DFT results

Task: estimate the DFT-r2SCAN result for the platinum interstitial in ordered Mg0.25Zn0.75Se [P-43m, No. 215] (ordered alloy) (remark: this charge state isn't settled).
Answer: platinum Bader net charge at a total defect charge of +2 -0.10 e

Task: estimate the DFT-r2SCAN result for a platinum-for-tungsten substitution in tungsten(VI) oxide [P21/c, No. 14] (remark: this charge state isn't settled).
Answer: platinum Bader net charge at a total defect charge of +4 2.11 e, platinum Bader net charge at a total defect charge of +1 2.21 e, platinum Bader net charge at a total defect charge of 0 2.16 e, platinum Bader net charge at a total defect charge of -1 2.01 e and platinum Bader net charge at a total defect charge of -2 1.94 e

Task: estimate the DFT-r2SCAN result for a platinum-for-aluminum substitution in luzonite-type Ga0.75Al0.25As (ordered alloy).
Answer: platinum Bader net charge at a total defect charge of +2 -0.30 e and platinum Bader net charge at a total defect charge of -2 -0.49 e